DFT results

BaBi6O4(PO4)4 (P-1) / r2SCAN meta-GGA / calculated minimum vertical band gap in the presence of SOC: 3.64 eV
MnO9V3 (C2/c, #15) / r²SCAN+U (remark: without LO-TO splitting) / highest Γ-point phonon frequency: 996 cm⁻¹
Cd3TeO6 (R-3), electrons / HSE06 with spin–orbit coupling / maximum power factor per unit relaxation time (PF/τ) at room temperature: 2.1 ×10¹⁰ W/(m K² s) / maximum power factor per unit relaxation time (PF/τ) at 600 K: 5.8 ×10¹⁰ W/(m K² s) / maximum power factor per unit relaxation time (PF/τ) at 900 K: 11 ×10¹⁰ W/(m K² s)
Ga7S10 (R32) / r2SCAN meta-GGA / maximum polar LO phonon wavenumber: 418 cm⁻¹